{"formula": "PuB₂C", "sg": "R3̄m", "case": "+1.5% biaxial strain parallel to (101̄0)", "xc": "PET-OMat-S (machine-learned potential)", "energy relative to the unstrained cell [meV/atom]": 5.316, "mean in-plane stress, positive in tension [GPa]": 4.876}